CHOH on F/Ir(211) at an F precoverage of 12.8 atoms/nm², slab cell with a surface area of 1.09 nm²; rev-vdW-DF2; d_min(C–Ir), adsorbate C to surface Ir 1.95 angstrom; intra-adsorbate C–H bond length 1.11 angstrom; intra-adsorbate C–O bond length 1.26 angstrom; intra-adsorbate O–H bond length 1.03 angstrom